Task: estimate the DD-PBE0 result for interstitial F in amorphous In-Ga-Zn-O with an In:Ga:Zn atomic ratio of 2:2:1 (site occupied as fluoride at defect charge -1, In cations 2.12, 2.18 and 2.60 Å from F, electron chemical potential at the CBM, ½F2 reference state) (remark: a learned potential made the glass; not checked against measurements; one site in one model).
Answer: ΔE_f (charge -1) -3.40 eV

Q: What does DFT (PBEsol) give for ZrReSi [P-62m] (relaxed using the r2SCAN functional)?
A: The resistivity–mean free path product for transport along a, constant-λ approximation is 61.6 ×10⁻¹⁶ Ω m², the ρλ along the c axis at constant λ is 20.3 ×10⁻¹⁶ Ω m² and the ρ_0λ from the directionally averaged conductivity in the constant-mean-free-path approximation is 36.7 ×10⁻¹⁶ Ω m².

Q: What does rev-vdW-DF2//r2SCAN+rVV10 give for the etch reaction Co(s) + 2 Htfac(g) → Co(tfac)2(g) + H2(g) (tfac = trifluoroacetylacetonate) of Co (bulk) [P63/mmc] (remark: only r2SCAN+rVV10 has a lab check's verdict; another spin state is close in energy)?
A: The energy change of the overall reaction per etched atom is 1.07 eV.

Task: estimate the HSE06 hybrid DFT result for a missing carbon atom complexed with a substitutional fluorine impurity at the carbon site (VC–FC) in 4H-SiC (4H polytype, charge +2, spin 1/2, on the quasi-cubic site of C and the quasi-cubic site of C, about C1 symmetry, nucleus: C with 4 Si at 1.87 to 1.89 Å, 1.87 Å from the atom with the most spin).
Answer: ¹³C hyperfine A-tensor eigenvalue closest to zero 20.6 MHz, ¹³C hyperfine tensor eigenvalue with the second-largest absolute value 21.5 MHz, largest-magnitude principal value of the ¹³C hyperfine tensor 37.5 MHz and part of the ¹³C hyperfine constant a_iso due to core-electron spin polarization -5.21 MHz

Q: What does transition-state theory on rev-vdW-DF2//r2SCAN+rVV10 (no better than guessing on published processes) give for the initial uptake of B2H6 with no inhibitor on Si(100) (bare, buckled dimers, p(2×2)) vs. Al2O3 (amorphous, 7.2 OH nm⁻²) (precursor partial pressure 10 Pa) (remark: this method missed its lab check on sticking probabilities; first steps on ideal surfaces, not a film's selectivity; one patch of a glass that a learned potential made; the limits are for a further step that takes 1 s or no time; the slab has a lower form; this approach missed its lab check on selectivity; uptake on Al2O3 may be too high; uptake on bare Si may be too low)?
A: The lower-bound log10 uptake selectivity (rate on bare Si over rate on Al2O3) at 400 °C is -1.3, the lower-bound log10 uptake selectivity (rate on bare Si over rate on Al2O3) at 500 °C is -2.8, the lower-bound log10 uptake selectivity (rate on bare Si over rate on Al2O3) at 600 °C is -3.9, the upper limit of log10 selectivity (ratio of uptake rates) for bare Si over Al2O3 at 400 °C is 4.0, the upper limit of log10 selectivity (ratio of uptake rates) for bare Si over Al2O3 at 500 °C is 3.4 and the upper limit of log10 selectivity (ratio of uptake rates) for bare Si over Al2O3 at 600 °C is 3.0.

Task: estimate the PBEsol ΔSCF on r2SCAN+rVV10 geometries result for a surface Hf atom (bonded to 6 O, and to F of the adsorbate; 1.6 Å below the adsorbate-free surface's top heavy atom; one of 2 alike) beside intact adsorbed HfF4 on hydroxylated monoclinic HfO2 (-111) facet with 2.3 terminal OH and 2.3 μ-OH groups per nm² (coverage 0.76 × 10¹⁴ cm⁻²) (remark: its lab check passed, but had no case like this; less sure for a transition metal in a compound).
Answer: Hf 4f7/2 relative binding energy (substrate line set to zero) 0.25 eV

Q: What does r2SCAN+rVV10 give for the etch step (*O)3SiF + NH3(g) → (*O)2SiF(NH2) + *OH (NH3 breaking the Si-O back bond) on α-cristobalite SiO2(101) with 4.9 single silanols per nm² (1.63 nm² cell) (remark: this method missed its lab check on barriers; a higher saddle may lie on the way)?
A: The barrier height ΔE‡ above the adsorbed pre-reaction complex is 1.78 eV, the barrier height relative to the separated reactants is 0.97 eV and the reverse barrier height is 0.72 eV.

Task: estimate the r2SCAN meta-GGA result for interstitial C in beta-Si3N4 [P63/m] (net spin 0 μB at charge +2 and 1 μB at charge +1) (remark: such energies were too low in their lab check).
Answer: vertical emission energy for radiative capture of an electron by the defect in charge state +2 3.23 eV and vertical photoionization energy for hole emission from charge state +2 1.76 eV

Task: estimate the r2SCAN+rVV10 result for a surface O atom (bonded to 2 Al, and to Ru of the adsorbate; accepting an H bond from O; 0.1 Å below the adsorbate-free surface's top heavy atom) beside the adsorbed product of the step O-H* + RuCp2 → O-Ru(C5H5)* + CpH on hydroxyl-covered (0001) face of alpha-Al2O3 bearing 15.3 bridged OH groups per square nanometre (coverage 0.73 × 10¹⁴ cm⁻²) (remark: the product may have lower forms).
Answer: minimum bond distance r_min(O–Al) 1.77 Å, largest bond length d(O–Al) 1.84 Å, surface–adsorbate O–Ru bond length 2.07 Å and H···A hydrogen-bond length (accepted from O) 2.14 Å

Task: estimate the r2SCAN+rVV10 result for the reaction Sn* + 4 F* + SiCl4(g) → Sn vacancy + SnF3Cl(g) + SiFCl3(g) at a top Sn atom (originally bonded to 6 F) on SnF4 surface with (001) orientation (in-plane supercell area: 1.65 nm2) (remark: this method missed its lab check on which materials etch).
Answer: energy change of the overall reaction per etched atom 3.60 eV

Q: What does RPBE on r2SCAN+rVV10 geometries give for lone ruthenium atom on a free-standing one-layer 1H-MoTe2 membrane with one missing Te atom in the top face (remark: the same calculation in r2SCAN+rVV10 missed its lab check)?
A: The depth of the deepest binding site below the free-atom energy (positive if bound) is 4.90 eV, the energy at the penetration transition state, referenced to the free atom is -2.01 eV, the ΔE_min (ref. adatom on pristine sheet) is -2.74 eV and the energy of the penetration transition state referenced to the adatom on the pristine sheet is 0.14 eV.

Q: What does transition-state theory on PBE0-D3(BJ) give for the gas-phase reaction BiH2(SH) → BiH + H2S (remark: not checked against measurements; the products need a change of spin)?
A: The log10 of the high-pressure-limit rate constant in s⁻¹ at 200 °C is 0.3, the log10 of the high-pressure-limit rate constant in s⁻¹ at 300 °C is 2.6 and the log10 of the high-pressure-limit rate constant in s⁻¹ at 400 °C is 4.2.

Q: What does r2SCAN meta-GGA give for N-vacancy defect near the interface between Al2O3 and GaN(0001) (1.5 Å into the GaN from interface 1, the Ga face, (0001), of GaN against Al2O3, at a site bonded to 4 Ga, Fermi level at the VBM of GaN, against N2 molecules) (remark: one site in one model; the defect moves or rebonds away from this site; includes a wider rearrangement of the stack; not checked against measurements)?
A: The ΔE_f, charge state +2 is 0.49 eV and the ΔE_f, charge state +1 is 0.88 eV.

Q: What does ωB97M-V//ωB97X-D3(BJ) give for gaseous Cu(OAc)2 (name: bis(acetato)copper)?
A: The energy change on anion relaxation after vertical electron attachment (with structural rearrangement) is -1.40 eV.

Q: What does rev-vdW-DF2 give for WO2Cl(ads) → WOCl(ads) + O(ads) on Si-terminated tetragonal WSi2(112) (remark: this method puts whole depositions too far uphill; the surface itself rearranges)?
A: The reaction energy with each species adsorbed separately is 0.05 eV.

Task: estimate the PBEsol ΔSCF on r2SCAN geometries result for Sn on Ga's site next to interstitial F in InGaZnO4 [P2/m] (Ga and Zn ordered in rows, charge 0, atom: Sn with 5 O at 2.01 to 2.14 Å and 1 F at 2.03 Å, part of the defect) (remark: such values missed their lab check, which had only other elements).
Answer: Sn 3d core-level binding energy shift relative to substitutional Sn on the Ga site in charge state +1 -0.54 eV

Task: estimate the r2SCAN+rVV10 result for (benzene)(1,3-cyclohexadiene)ruthenium adsorbed on OH-covered Cu2O(100) (5.6 bridging OH per nm²), a model for native Cu oxide (1.43 nm² periodic slab model).
Answer: shortest hydrogen–copper distance, from the molecule to the surface 2.43 Å, maximum Ru-C bond strain in the molecule on adsorption 4 % and net QTAIM (Bader) charge of the adsorbed species 0.01 e

Task: estimate the rev-vdW-DF2 result for the reaction Rh(Me-amd)(CO)2* + H* → Rh(CO)2* + HMe-amd* on Si-terminated MnP-type RhSi(011) (axes b < a < c) (HMe-amd: N,N'-dimethylacetamidine, Me-amd: N,N'-dimethylacetamidinate).
Answer: d_TS(Rh-N), breaking bond 2.33 Å, r(N···H) of the newly forming bond in the transition structure 1.64 Å, transition-state imaginary-mode wavenumber with immobile slab atoms, sign dropped 146 cm^-1, net charge on the adsorbate at the saddle point (Bader partitioning) -0.79 e and ZPE(TS) − ZPE(reactant state) -0.05 eV

Q: What does r2SCAN+rVV10 give for a free-standing Hf0.5Zr0.5O2 slab (parent phase: tetragonal P42/nmc, orientation: (101), cation layers: 5) (cations ordered in alternating Hf and Zr planes, 3 H2O added to each face of the 45 Å² surface cell, Miller indices for a 3.6 × 3.6 × 5.2 Å cell) (remark: this method missed its lab check; it may have no barrier to the lower form; only metastable)?
A: The specific surface energy (mean of both faces, relative to the crystal and free H2O at 0 K) is 0.05 J m⁻² and the [E(slab + n H2O) − E(bare slab) − n E(H2O)]/n is -1.366 eV.

Q: What does PBEsol on HSE06 geometries give for an aluminum-on-nitrogen antisite defect (AlN) in wurtzite AlN (charge +1, spin 3/2, about C3v symmetry, nucleus: Al with 3 N at 1.85 to 1.86 Å and 1 Al at 2.37 Å, 2.37 Å from the atom with the most spin, mean of 3 alike)?
A: The ²⁷Al quadrupolar coupling constant is 7.96 MHz and the atomic spin population (Voronoi partitioning) is 0.234 electrons.

Task: estimate the LC-ωPBE-D3(BJ)/SMD//B3LYP-D4 result for Si–N bond cleavage in the silicon nitride cluster model Si(OH)3-N(SiH3)2 by HF with H3PO4 in aqueous solution (3 more waters included explicitly, 1 mol dm⁻³ etchant with its components already associated, proceeds associatively) (remark: this method missed its lab check; the change with temperature is unreliable; ωB97M-V's Si-N barriers are far below those from measured etch rates).
Answer: log10 of the pseudo-first-order Eyring rate constant per bond in s⁻¹ at 80 °C and 1 mol/L preassociated etchant 2.2 and log10 of the pseudo-first-order Eyring rate constant per bond in s⁻¹ at 160 °C and 1 mol/L preassociated etchant 2.0

Q: What does r2SCAN+rVV10//rev-vdW-DF2 give for cyclo[CH(SiI3)CHCHCHCH](ads) → Cp(ads) + SiI3(ads) on the mixed Ru/Si-terminated (110) surface of CsCl-structured RuSi (remark: not checked against measurements)?
A: The reaction energy with each species adsorbed separately is -1.56 eV.

Q: What does RPBE//rev-vdW-DF2 give for an adlayer of CH3 on Al-terminated Al3Ti(110) (1.4 nm² cell) (remark: not checked against measurements)?
A: The E_ads per adsorbate at 0.7 nm⁻² (average, negative = bound) is -1.61 eV, the E_ads per adsorbate at 4.3 nm⁻² (average, negative = bound) is -1.64 eV and the E_ads per adsorbate at 5.7 nm⁻² (average, negative = bound) is -1.53 eV.

Task: estimate the r2SCAN+rVV10 result for SiHCl3 adsorbed on amorphous Si2N2O with 1.7 NH2, 3.4 OH and 3.4 NH per nm² (1.18 nm² cell) (remark: includes a surface proton's move; one patch of a glass that a learned potential made; the slab has a lower form).
Answer: shortest silicon–oxygen distance, from the molecule to the surface 1.70 Å, shortest chlorine–hydrogen distance, from the molecule to the surface 2.01 Å, maximum Si-Cl bond strain in the molecule on adsorption 18 % and net QTAIM (Bader) charge of the adsorbed species 0.02 e